r²SCAN predicts that Cu2HfTe3 (Imm2) has a heat of formation of -0.34 eV atom⁻¹.